## Ti(C₂H₅)F₃_ad → Ti(C₂H₄)F₃_ad + H_ad on Al-terminated γ-TiAl (110)
r²SCAN+rVV10//rev-vdW-DF2 results
remark: this method puts whole depositions too far uphill; the slab's lower magnetic state isn't used
reaction energy with each species adsorbed separately: 0.26 eV

## clean (0001) face of β-Si₃N₄, reaction HfCl4 → HfCl3* + Cl* (dissociative adsorption), 1.50 nm² cell
RPBE//r²SCAN+rVV10 results
remark: not checked against measurements
energy change from the separated reactants to the product, at the best site located: -3.63 eV

## clean TiN(100), reaction [C2H5S]* + Ru(tmm)(CO)3 → [C2H5S]Ru(tmm)(CO)2* + CO (Ru(tmm)(CO)3 = tricarbonyl(trimethylenemethane)ruthenium) at a full inhibitor layer of ethanethiol (bound by EtSH → C2H5S* + ½ H2; 5.0 per nm²), 1.78 nm² cell
rev-vdW-DF2//r²SCAN+rVV10 results
remark: not checked against measurements; other bonds change too
reaction energy from the separated reactants to the adsorbed products: 1.24 eV
net reaction energy with reactants and products at infinite separation: 1.03 eV

## the reaction CCHCO* → CHC* + CO* on Ir(211)
r²SCAN+rVV10//rev-vdW-DF2 results
remark: not checked against measurements
reaction energy with each species adsorbed separately: -1.48 eV

## the reaction CH2CHCHC* → CHCHCHC* + H* on Al-terminated θ-CuAl2(001)
optB88-vdW//rev-vdW-DF2 results
remark: not checked against measurements
reaction energy with each species adsorbed separately: 0.68 eV

## surface reaction Si(CH₃)₂(OH)_ads → Si(CH₃)₂_ads + OH_ads over W(110)
RPBE//rev-vdW-DF2 results
remark: not checked against measurements
reaction energy with each species adsorbed separately: -0.01 eV

## otherwise clean 2×1-reconstructed Ge(001) under an in-plane strain of −1.5%, reaction BH2* → BH* + H* (decomposition of an adsorbed fragment; the group's H moves to a surface Ge atom that is three or more bonds from its site, and its B atom bonds to a surface Ge atom that is two bonds from its site) at the two atoms of one dimer (Ge-BH2 and Ge-H), 2.48 nm² cell
RPBE//r²SCAN+rVV10 results
remark: not checked against measurements; the surface rearranged as it relaxed
reaction energy for forming the product at the most favourable site found: 0.76 eV

## Si(111) surface with each topmost Si atom bonded to one H atom, etch step (*Si)GeH2F → *SiF + GeH2(g) (GeH2 leaving), 1.15 nm² cell
RPBE//r²SCAN+rVV10 results
remark: r2SCAN+rVV10 missed its lab check on desorption
net energy change of the reaction ending in isolated products: 1.06 eV

## decomposition of *I2 to 2 *I over tetragonal MoSi₂(112) with silicon termination
rev-vdW-DF2 results
remark: not checked against measurements
reaction energy with each species adsorbed separately: -1.93 eV

## bare Ru(0001), reaction [C6H15O3Si]* + Ru(PhEt)(Et-chd) → [C6H15O3Si]Ru(PhEt)* + Et-chd (Ru(PhEt)(Et-chd) = (1-ethyl-1,4-cyclohexadiene)(ethylbenzene)ruthenium) at a full inhibitor layer of trimethoxy(propyl)silane (bound by Si(nPr)(OMe)3 → SiC6H15O3* + ½ H2; 1.9 per nm²), 1.57 nm² cell
rev-vdW-DF2//r²SCAN+rVV10 results
remark: not checked against measurements; a spectator ligand has slipped on or left its metal
net reaction energy with reactants and products at infinite separation: 2.15 eV

## N₂(a) → 2 N(a) over Cu(111)
RPBE//rev-vdW-DF2 results
remark: not checked against measurements
reaction energy with each species adsorbed separately: 3.40 eV

## Br-transfer step from adsorbed MoO₂Br₂ to the Mo(321) surface, MoO₂Br₂* → MoO₂Br* + Br*
RPBE//rev-vdW-DF2 results
remark: this method puts whole depositions too far uphill
reaction energy with each species adsorbed separately: -0.68 eV

## splitting of adsorbed CH₃Cl into adsorbed CH₃ and one chlorine adatom on the nitrogen-terminated (10-11) plane of epsilon-phase TaN
rev-vdW-DF2 results
remark: not checked against measurements
reaction energy with each species adsorbed separately: -2.50 eV

## dissociation of adsorbed CH₂OH into adsorbed CHOH and adsorbed H on the Si-terminated (021) surface of C49-TiSi₂ (indexed with a < c < b)
RPBE//rev-vdW-DF2 results
remark: not checked against measurements
reaction energy with each species adsorbed separately: 0.77 eV

## amorphous-phase SiO₂, reaction Si-O + CH3OH → Si-OCH3 + H-O of one molecule with one Si-O bond, mean over 3 typical bonds
rev-vdW-DF2 on r²SCAN+rVV10 geometries results
remark: the same calculation in r2SCAN+rVV10 missed its lab check on reaction energies; a learned potential made the glass
E(product) − E(empty glass) − E(free molecule): 0.53 eV

## adsorbate-free monoclinic HfO₂(-111), reaction Hf(NMe2)4 → Hf(NMe2)3* + NMe2* (dissociative adsorption), 1.31 nm² cell
ωB97M-V//r²SCAN+rVV10 results
remark: not checked against measurements; other bonds change too
product energy referenced to the separated reactants: -3.37 eV

## H₂_ads + Cl_ads -> HCl_ads + H_ads on t-WSi₂(112) (Si-terminated)
r²SCAN+rVV10//rev-vdW-DF2 results
remark: not checked against measurements
reaction energy with each species adsorbed separately: 0.74 eV

## H-transfer step from adsorbed CH₃N(CH)CH₂ to the Ni(111) surface, CH₃N(CH)CH₂* → CH₃N(CH)CH* + H*
optB88-vdW//rev-vdW-DF2 results
remark: not checked against measurements
reaction energy with each species adsorbed separately: -0.05 eV

## CH₂NC(CH₃)NC* + O* -> CHNC(CH₃)NC* + OH* on Rh (111)
rev-vdW-DF2 results
remark: not checked against measurements
reaction energy with each species adsorbed separately: -0.01 eV

## porous OSG (SiCOH) with CH3/Si = 2/3 (Si₂₇C₁₈O₄₅H₅₄ cell), reaction Si-CH3 + HF → Si-F + CH4 of one molecule with one Si-CH3 bond, mean over 3 typical bonds
r²SCAN on r²SCAN+rVV10 geometries results
remark: the same calculation in r2SCAN+rVV10 missed its lab check on reaction energies; the glass is a bond-switching model
overall reaction energy from the separated molecule and glass to the reacted glass and gaseous by-product (negative if exothermic): -1.63 eV

## amorphous SiOCN with 11% H (modelled as Si40O40N18C10H14), reaction Si-C + H2O → Si-OH + H-C of one molecule with one Si-C bond, at one 1.86 Å bond picked as typical, with the attacked Si bonded to 2 O, 1 N and 1 C, and the leaving C to 2 H and 2 Si at angles of 109°, 110° and 112° to the bond
PBE0-D3(BJ) on r²SCAN+rVV10 geometries results
remark: the same calculation in r2SCAN+rVV10 missed its lab check on reaction energies; the glass is a bond-switching model
E(product) − E(empty glass) − E(free molecule): -0.16 eV

## bare Pnma-NiSi(010) (b < a, c), reaction SiMe3(NMe2) → C5H14NSi* + H* (by C-H scission; SiMe3(NMe2) = (dimethylamino)trimethylsilane), 1.13 nm² cell
r²SCAN+rVV10 results
remark: not checked against measurements; the slab has a lower form
ΔE_r for forming the adsorbed products from the non-interacting reactants, with the surface annealed: -1.09 eV

## Al/Rh-terminated RhAl(110): Al(Me-amd)(CH₃)₂* -> Al(CH₃)₂* + Me-amd*, Me-amd: N,N'-dimethylacetamidinate
rev-vdW-DF2 results
remark: this method puts whole depositions too far uphill
reaction energy with each species adsorbed separately: 0.12 eV

## amorphous Si:H at 10 at.% H concentration (cell composition H₁₂Si₁₀₈), reaction Si-Si + H2 → Si-H + H-Si of one molecule with one Si-Si bond, at one 2.37 Å bond picked for a low transition state, with the attacked Si bonded to 4 Si, and the leaving Si to 4 Si at angles of 84°, 121° and 131° to the bond
r²SCAN+rVV10 results
remark: this method missed its lab check on reaction energies; a learned potential made the glass; some cells of the glass have a lower form
E(product) − E(empty glass) − E(free molecule): 0.23 eV

## reaction Al(CH3CH(CH2)CH3)2* + TiCpCl3* → Al(CH3CH(CH2)CH3)2Cl* + TiCpCl2* on Al-terminated Al3Ti(110)
RPBE//rev-vdW-DF2 results
remark: this method puts whole depositions too far uphill
reaction energy with each species adsorbed separately: -0.25 eV

## amorphous TiO₂ with 4.1×10¹⁴ OH/cm², reaction OH* + BuPO3H2 → O2P(OH)Bu* + H2O (BuPO3H2 = butylphosphonic acid), 1.46 nm² cell
HSE06-D3(BJ)//r²SCAN+rVV10 results
remark: not checked against measurements; one patch of a glass that a learned potential made; other bonds change too; the path is probably at a poor site
reaction energy from the separated reactants to the adsorbed products: -1.75 eV
net reaction energy with reactants and products at infinite separation: -1.53 eV
reaction energy for desorption of the gaseous product: 0.22 eV

## surface reaction CH₂CO_ads → CH₂_ads + CO_ads over Co(0001)
rev-vdW-DF2 results
remark: not checked against measurements
reaction energy with each species adsorbed separately: -0.62 eV